First-principles data

Cd2Hg3S3Se2 (space group Imm2), (010) facet, 8.5 Å film by HSE06 → conduction band minimum below the vacuum level 4.4 eV